1. pre-reaction complex of the gas-phase protonolysis AlH(CH3)2 + CH3CH(CH3)OH → AlH(CH3CH(CH3)O)(CH3) + CH4, singlet state: PBE0-D3(BJ)//ωB97X-D3(BJ) (remark: not checked against measurements) enthalpy at 298 K relative to the separated reactants -87.4 kJ/mol
2. the product complex of the gas-phase ligand exchange Co(tmeda)Cl2 + Al(CH3)3 → Co(tmeda)(CH3)Cl + Al(CH3)2Cl, quartet; tmeda: tetramethylethylenediamine: r2SCAN-D4//ωB97X-D3(BJ) (remark: not checked against measurements) enthalpy at 298 K relative to the separated reactants -87.3 kJ/mol
3. intermediate of the gas-phase ligand exchange Sc(N(CH3)2)3 + BH3 → ScH(N(CH3)2)2 + BH2N(CH3)2, singlet state, old and new bonds both present: PBE0-D3(BJ)//ωB97X-D3(BJ) (remark: not checked against measurements) enthalpy at 298 K relative to the separated reactants -252.4 kJ/mol
4. the reactant complex of the gas-phase ligand exchange ZrH3Cl + AlH3 → ZrH4 + AlH2Cl, singlet: r2SCAN-D4//ωB97X-D3(BJ) (remark: not checked against measurements) enthalpy at 298 K relative to the separated reactants -200.7 kJ/mol
5. an intermediate of the gas-phase ligand exchange WOF4 + In(CH3)3 → WO(CH3)F3 + In(CH3)2F, singlet, with both the old and the new bonds: PBE0-D3(BJ)//ωB97X-D3(BJ) (remark: not checked against measurements) enthalpy at 298 K relative to the separated reactants -29.4 kJ/mol
6. product complex of the gas-phase protolysis Rh(Me-amd)(CO)2 + CH3SH → Rh(CH3S)(CO)2 + HMe-amd, singlet; HMe-amd: N,N'-dimethylacetamidine, Me-amd: N,N'-dimethylacetamidinate: PW6B95-D3(BJ)//ωB97X-D3(BJ) (remark: not checked against measurements) enthalpy at 298 K relative to the separated reactants -96.1 kJ/mol
7. intermediate of the gas-phase ligand exchange Cu(hfac)(cod) + BH3 → CuH(cod) + BH2OC(CF3)(CHC(CF3)(O)), singlet, with both the old and the new bonds; cod: 1,5-cyclooctadiene, hfac: hexafluoroacetylacetonate: PBE0-D3(BJ)//ωB97X-D3(BJ) (remark: not checked against measurements) enthalpy at 298 K relative to the separated reactants -93.5 kJ/mol
8. reactant adduct in the vapor-phase protolysis step Zr(OH)2F2 + H2O → Zr(OH)3F + HF, singlet state: r2SCAN-D4//ωB97X-D3(BJ) (remark: not checked against measurements) enthalpy at 298 K relative to the separated reactants -59.8 kJ/mol
9. intermediate of the gas-phase ligand exchange ScCp2Cl + AlH3 → ScHCpCl + AlH2Cp, singlet state, old and new bonds both present: r2SCAN-D4//ωB97X-D3(BJ) (remark: not checked against measurements) enthalpy at 298 K relative to the separated reactants -86.1 kJ/mol
10. pre-reaction complex of the gas-phase ligand exchange ScH2Br + AlH3 → ScH3 + AlH2Br, singlet state: ωB97M-V//ωB97X-D3(BJ) (remark: not checked against measurements) enthalpy at 298 K relative to the separated reactants -177.8 kJ/mol
11. the product complex of the gas-phase protolysis Rh(MeCp)(chd) + HBr → Rh(chd)Br + MeCpH, singlet; MeCpH: 1-methylcyclopentadiene, chd: 1,3-cyclohexadiene: PW6B95-D3(BJ)//ωB97X-D3(BJ) (remark: not checked against measurements) enthalpy at 298 K relative to the separated reactants -33.5 kJ/mol
12. product complex of the gas-phase ligand exchange SiH(N(CH3)2)3 + Al(CH3)3 → SiH(CH3)(N(CH3)2)2 + Al(N(CH3)2)(CH3)2, singlet state: r2SCAN-D4//ωB97X-D3(BJ) (remark: not checked against measurements) enthalpy at 298 K relative to the separated reactants -114.7 kJ/mol
13. the product complex of the gas-phase protolysis Rh(CH2CHCH2)(CO)2 + HBr → RhBr(CO)2 + CH3CHCH2, singlet: r2SCAN-D4//ωB97X-D3(BJ) (remark: not checked against measurements) enthalpy at 298 K relative to the separated reactants -108.4 kJ/mol
14. reactant complex of the gas-phase abstraction Rh(EtCp)(CO)2 + H → Rh(cyclo[C(CHCH3)CHCHCHCH])(CO)2 + H2, total electron spin 1/2: PW6B95-D3(BJ)//ωB97X-D3(BJ) (remark: not checked against measurements) enthalpy at 298 K relative to the separated reactants -104.2 kJ/mol
15. gas-phase complex formed between HfF4 and (CH3)2NNH2 before protolysis releases HF and leaves Hf(CH3N(CH3)NH)F3, singlet state: r2SCAN-D4//ωB97X-D3(BJ) (remark: not checked against measurements) enthalpy at 298 K relative to the separated reactants -112.7 kJ/mol
16. precursor complex of the gas-phase O-atom transfer CuI + N2O → CuOI + N2, singlet state: r2SCAN-D4//ωB97X-D3(BJ) (remark: not checked against measurements) enthalpy at 298 K relative to the separated reactants -111.7 kJ/mol
17. the reactant complex of the gas-phase ligand exchange Ti(CH3)2Cp2 + AlH3 → TiH(CH3)2Cp + AlH2Cp, singlet: PW6B95-D3(BJ)//ωB97X-D3(BJ) (remark: not checked against measurements) enthalpy at 298 K relative to the separated reactants -58.7 kJ/mol
18. the reactant complex of the gas-phase abstraction MoH2(EtCp)2 + CH3 → MoH2(cyclo[C(CHCH3)CHCHCHCH])(EtCp) + CH4, doublet: PW6B95-D3(BJ)//ωB97X-D3(BJ) (remark: not checked against measurements) enthalpy at 298 K relative to the separated reactants -4.6 kJ/mol
19. reactant complex of the gas-phase oxygen transfer Ir(Me-amd)(CO) + N2O → IrO(Me-amd)(CO) + N2, singlet; Me-amd: N,N'-dimethylacetamidinate: PW6B95-D3(BJ)//ωB97X-D3(BJ) (remark: not checked against measurements; strong spin-orbit coupling is left out) enthalpy at 298 K relative to the separated reactants -122.4 kJ/mol
20. the product complex of the gas-phase protolysis W((CH3)3CN)2(N(CH3)2)2 + HI → W((CH3)3CN)2(N(CH3)2)I + HN(CH3)2, singlet: PW6B95-D3(BJ)//ωB97X-D3(BJ) (remark: not checked against measurements) enthalpy at 298 K relative to the separated reactants -134.3 kJ/mol
21. post-reaction complex of the ligand exchange PtH(CH3)(CO)2 + AlH3 → PtH2(CO)2 + AlH2(CH3) in the gas phase, singlet state: PBE0-D3(BJ)//ωB97X-D3(BJ) (remark: not checked against measurements) enthalpy at 298 K relative to the separated reactants -132.2 kJ/mol
22. reactant complex of the gas-phase abstraction Co(acac)2 + NH2 → Co(CH3C(O)CHC(CH2)O)(acac) + NH3, quintet; acac: acetylacetonate: PBE0-D3(BJ)//ωB97X-D3(BJ) (remark: not checked against measurements) enthalpy at 298 K relative to the separated reactants -62.7 kJ/mol
23. reactant complex of the gas-phase protolysis MoCp2Cl2 + CH3OH → Mo(CH3O)CpCl2 + CpH, singlet state: ωB97M-V//ωB97X-D3(BJ) (remark: not checked against measurements) enthalpy at 298 K relative to the separated reactants -41.6 kJ/mol
24. the reactant complex of the gas-phase protolysis Sn(CH3O)Cl3 + CH3OH → Sn(CH3O)2Cl2 + HCl, singlet: PW6B95-D3(BJ)//ωB97X-D3(BJ) (remark: not checked against measurements) enthalpy at 298 K relative to the separated reactants -46.9 kJ/mol